Computed values

Within B3LYP-D4/C-PCM with 12 explicit outer waters, Ru(NH2OH)(OH)(H2O)4²⁺ (aq) (octahedral, doublet, ligand bound by 1 amine N, protonated at O on N; ligand, in any protonation state: hydroxylamine) (remark: a structure keeps a stray imaginary mode) is found to have a mean Ru–N_amine distance of 2.065 Å, an average ruthenium–hydroxide bond distance of 1.972 Å, a mean ruthenium–oxygen distance for inner-sphere water ligands of 2.091 Å, a hydrogen-bond number NHB (donor: solute, acceptor: outer waters) of 10 and a count of accepted hydrogen bonds from outer-sphere water of 4.